{"formula": "ordered CdTe0.5S0.5", "sg": "Pmc21", "xc": "G0W0 with spin-orbit coupling", "calculated band gap [eV]": 1.67}
{"formula": "CuPSe", "sg": "Pnma", "xc": "r2SCAN, for its lowest face", "surface energy [J/m²]": 0.35, "work function [eV]": 5.31}